Computed values

cubic HfV₂O₇ (space group Pa3̄, #205), In substituting for vanadium, sublattice concentration 1/8; GGA-PBEsol; total spin magnetic moment of the cell: 2 μB; max. atomic spin moment ms: 0.350 μB
Cd2 S3 Se2 Zn3 (space group Cm, #8); HSE; calculated maximum bandgap in the neighbourhood of the Fermi energy: 1.713 eV; calculated gap between the highest occupied and lowest unoccupied levels: 1.713 eV
Co9 Mo1 Ta2 (space group P3̄m1, #164); TM; average DOS within approximately ±0.4 eV of the Fermi level: 0.844 states/eV per atom
Ni2 Y1 Zn4 (0 0 1) (space group P4₂/mnm, #136), d_slab = 4.0 Å; optPBE-vdW (remark: doubtful: it includes the strain energy of another functional's geometry); E_surf: 1.3 J/m2
Hf2Zr6CN7 (space group P-1), Nb substituting for Zr (site 3 of 3), 1 in 12; GGA-PBEsol; average DOS within approximately ±0.4 eV of the Fermi level: 0.310 states/eV per atom
La1 Ni1 Rh1 Si2 (1 0 0) (space group P4/nmm, #129), d_slab = 8.2 Å; vdW-DF-cx (remark: doubtful: it includes the strain energy of another functional's geometry); E_surf: 1.9 J/m2
Au1 Bi1 O2 (space group P2₁/m, #11); SevenNet-0 (machine-learned potential); mean atomic volume: 18 Å3/atom
Ge1 Mg2 O6 Sn3 (space group Cm, #8); HSE; calculated electronic band gap: 2.5 eV
SrMg2PtSi (space group I4mm), (100) surface, 11.0 Å film; r²SCAN+D3(BJ); E_surf: 1.3 J/m2
B3 Cs1 H8 (space group Cmcm, #63), neutral B-site vacancy (3-fold site), 72 atoms per supercell; GGA-PBEsol; maximum displacement of a host atom from its unrelaxed position: 1.294 Å
NiAs-type AlAs, Ge substituting for As, sublattice concentration 1/36; DFT-LDA; average DOS within approximately ±0.4 eV of the Fermi level: 0.257 states/eV per atom
Pb2 Sr1 Te3 (space group P3̄m1, #164); SOGGA; calculated electronic band gap: 1.1 eV